First-principles data

Task: estimate the GGA-PBEsol result for the neutral S vacancy (V_S) in CsAuSe₂S [C2/c, monoclinic] (30-atom supercell, elemental reference states).
Answer: formation energy E_f 0.2 eV

Q: What does r²SCAN+D4+SOC give for neutral antisite S on the Se sublattice (S_Se) (site 2 of 5) in In₄Ga₂Se₅S [P3m1, trigonal] (36-atom supercell, elemental reference states)?
A: The formation energy E_f is -0.2 eV.